Task: estimate the PBEsol result for Ba2 O6 Sr1 U1 (R-3) (gap: HSE06, wavelength: 589, thickness: 500).
Answer: calculated Kane energy at the minimum direct band gap 0.00 eV

Task: estimate the r2SCAN result for Bi1 Ca2 O6 V1 (Cmcm).
Answer: calculated Eg 3.68 eV

Q: What does PBE give for NiAs-type zirconium monotelluride?
A: The spin polarization of the current (negative for minority spin) is 0.0 %.

Q: What does Boltzmann equation in PET-MAD, on a structure that the potential relaxed and DFT didn't give for O4 Rh2 Sr1 (P2_1/m) (temperature: 300)?
A: The relative coherence contribution to the lattice thermal conductivity at 300 K (BTE, machine-learned potential) is 2 %, the Γ_4ph/Γ_total of heat-carrying modes (300 K, BTE, ML potential) is 4 % and the mean free path above which phonons carry half of the heat at 300 K (Boltzmann transport, machine-learned potential) is 34.4 nm.